Crystal & Symmetry & System & Theory & Remark & Result \\
\hline
monoclinic HfO$_2$ & P2$_1$/c, #14 & Fe interstitial defect (Fe$_{i}$), charge state +3, 3 unpaired electrons & PBEsol & - & Fe self-force constant along the softest principal axis 8.5 eV/Å²; on-site force constant of Fe along the intermediate principal axis 34.5 eV/Å²; on-site force constant of Fe along the stiffest direction 38.3 eV/Å² \\
amorphous In-Ga oxide (In:Ga = 3:1) & - & Ga atom (bonded to 5 O at 1.85 to 2.03 Å), defect-free, quenched sample 4 & HSE06 on r²SCAN geometries & such values missed their lab check; a learned potential made the glass; the sign means little, as η is near 1 & C_Q(⁷¹Ga) -6.2 MHz \\